tetragonal magnesium dibromide (P4₂/mnm, tetragonal) by HSE06 -> computed least direct gap 4.41 eV, density 3.76 g/cm³, energy above competing phases 69 meV/atom [lab value: MgBr2 (P-3m1): band gap 8.2 eV, density 3.72 g/cm³ (given as specific gravity)]
tetragonal La₄Sn₂O (lanthanum tin oxide) (I4/mmm, tetragonal) by r2SCAN -> shear modulus 30 GPa, Young's modulus 78 GPa
LaAlN2 (P31) by HSE06 -> computed band gap 3.11 eV
cubic CaPb₃Se₃S (Pm3̄m, cubic) by r2SCAN with spin-orbit coupling -> inversion energy by r2SCAN (negative if inverted) -0.01 eV
LiLaSn (F-43m) by r2SCAN -> magnetic moment 0.00 μB/atom
tetragonal CuBeO₂ (copper beryllium oxide) (P4̄m2, tetragonal), temperature: 300 by Boltzmann equation in PET-OMat, on a structure that the potential relaxed and DFT didn't -> share of the lattice thermal conductivity that is tunnelling between modes at 300 K by the Boltzmann equation in a learned potential 1.00 %, share of the heat-carrying phonons' scattering that is by four-phonon collisions at 300 K by the Boltzmann equation in a learned potential 5.0 %, free path beyond which half of the heat is carried at 300 K by the Boltzmann equation in a learned potential 54.0 nm, lattice thermal conductivity along a at 300 K by the Boltzmann equation in a learned potential 36.58 W/(m K), lattice thermal conductivity along b at 300 K by the Boltzmann equation in a learned potential 36.58 W/(m K), lattice thermal conductivity along c at 300 K by the Boltzmann equation in a learned potential 18.58 W/(m K)
B4O3N2 (C2/c) by r2SCAN+rVV10 -> bulk modulus 97 GPa
Rb5Ge2H4 (P-1), (010) surface by r2SCAN -> work function 1.92 eV
H-LaBO3 (P21/m) by r2SCAN -> density 5.11 g/cm³, energy above competing phases 16 meV/atom, cohesive energy 7.06 eV/atom [lab value: density 5.12 g/cm³ (high-temperature monoclinic, X-ray density)]
V3B7 (P6/m), spin-orbit: if heavy by r2SCAN with the coupling to phonons -> Sommerfeld coefficient γ in r2SCAN, with any correction for spin-orbit coupling 6.79 mJ/(mol K²)
hexagonal Li₅C₁₈As (P6̄m2, hexagonal) by r2SCAN -> density 2.15 g/cm³, cohesive energy 6.27 eV/atom, states at Fermi level 0.135 per eV per atom
tetragonal HfTi₂TaN₄ (hafnium titanium tantalum nitride) (P4/mmm, tetragonal) by r2SCAN -> magnetic moment 0.00 μB/atom
BaAg7Al (Imm2), (010) surface by r2SCAN -> surface energy 0.70 J/m2
tetragonal Ca₂AlTaN₄ (calcium aluminum tantalum nitride) (I4̄, tetragonal) by HSE06 -> volume 14.4 Å³/atom
hexagonal Hf₃Ti₂SnB₈ (hafnium titanium tin boride) (P6̄m2, hexagonal) by r2SCAN -> formation energy -0.97 eV/atom
orthorhombic RbNa₂PO₄ (Pna2₁, orthorhombic) by r2SCAN (remark: without LO-TO splitting) -> highest zone-center phonon 1084 cm-1
monazite-type lanthanum chromate(V) by r2SCAN+U -> computed least direct gap 0.64 eV
orthorhombic intermetallic NiCu₃Zn₂ (Pmmm, orthorhombic) by r2SCAN -> shear modulus 54 GPa, Young's modulus 146 GPa
tetragonal intermetallic Mo₂Ru (I4/mmm, tetragonal) by r2SCAN -> volume 15.2 Å³/atom
tetragonal ordered Ba₀.₈Sr₀.₂SnO₃ (P4/mmm, tetragonal) by r2SCAN+rVV10 -> density 7.06 g/cm³, energy above competing phases 8 meV/atom, cohesive energy 5.39 eV/atom
rhombohedral Ba₃Lu₄O₉ (barium lutetium oxide) (R32, rhombohedral) by r2SCAN -> bulk modulus 118 GPa
monoclinic Gd₃Ti₄SbO₁₄ (P2₁, monoclinic), temperature: 300 by Boltzmann equation in r2SCAN+U (remark: without scattering by spins) -> mean lattice thermal conductivity in r2SCAN+U at 300 K 2.59 W/(m K), lattice thermal conductivity in its worst direction at 300 K by the Boltzmann equation in r2SCAN+U 2.08 W/(m K), ratio of the best direction's lattice thermal conductivity to the worst's at 300 K by the Boltzmann equation in r2SCAN+U 1.61
hexagonal dilithium telluride (P6₃/mmc, hexagonal) by HSE06+D3 -> computed band gap 2.50 eV
monoclinic V₃SbO₁₀ (Pc, monoclinic) by r2SCAN+rVV10 -> volume 13.8 Å³/atom
orthorhombic Ca₃Al₂Sb₄ (calcium aluminum antimonide) (Pnnm, orthorhombic) by Meep, on r2SCAN with the gap of HSE06 -> wire-grid extinction ratio at 365 nm 61.0 dB, wire-grid transmittance at 365 nm 58 %
Cs2BiSb (P21/c) by r2SCAN -> shear modulus 4 GPa, Young's modulus 11 GPa
SrLa2C6 (P21) by derived from AMSET without the carriers' screening of phonons (r2SCAN's bands fitted to HSE06's, with spin-orbit coupling), and from the phonons' Boltzmann equation (r2SCAN) -> peak figure of merit with electrons at 900 K for the lattice scaled from 300 K 0.55
cubic PtSbAs (P2₁3, cubic) by r2SCANh -> formation energy -0.59 eV/atom
rhombohedral Li₃Al₄AsS₆ (R3, rhombohedral), temperature: 300 by Boltzmann equation in PET-MAD, on a structure that the potential relaxed and DFT didn't -> share of the lattice thermal conductivity that is tunnelling between modes at 300 K by the Boltzmann equation in a learned potential 0.69 %, share of the heat-carrying phonons' scattering that is by four-phonon collisions at 300 K by the Boltzmann equation in a learned potential 8.3 %, free path beyond which half of the heat is carried at 300 K by the Boltzmann equation in a learned potential 241.8 nm, lattice thermal conductivity along a at 300 K by the Boltzmann equation in a learned potential 20.68 W/(m K), lattice thermal conductivity along b at 300 K by the Boltzmann equation in a learned potential 20.68 W/(m K), lattice thermal conductivity along c at 300 K by the Boltzmann equation in a learned potential 19.25 W/(m K)
Th2Hf2P2O5 (I4/mmm) by r2SCAN -> magnetic moment 0.00 μB/atom
YTh2Sn2S3 (I4/mmm) by r2SCAN+rVV10 -> magnetic moment 0.00 μB/atom
MnNi2 (I41/amd) by r2SCAN -> volume 11.5 Å³/atom